Calculated properties

free-standing slab model of the anatase (I41/amd) TiO2 (112) surface containing 6 cation layers, NH3 adsorbed on both faces, 1 per 29 Å² on each
functional: HSE06 on r2SCAN+rVV10 geometries
remark: not checked against measurements; sensitive to the arrangement of H; the k-mesh can miss a band edge
electron affinity from the bulk CBM, averaged over both surfaces: 3.33 eV

antipolar Pbca HfO2 (001) slab in vacuum (4 cation layers), 10.0 x 5.2 x 5.0 Å reference cell for hkl, uncovered surfaces
functional: one-shot HSE06 on r2SCAN+rVV10 orbitals and geometries
remark: not checked against measurements; the k-mesh can miss a band edge
electron affinity from the bulk CBM, averaged over both surfaces: 1.35 eV